DFT results

* Cl1 Cs2 H1 O1 [P2_1/m, monoclinic], (0 1 0) facet, film thickness 9.3 Å: TASK ionization energy 4.69 eV
* L12 VRh3, copper replacing vanadium, 1 out of 8: WC (remark: doubtful: it includes the strain energy of another functional's geometry) ΔE_sub 1.80 eV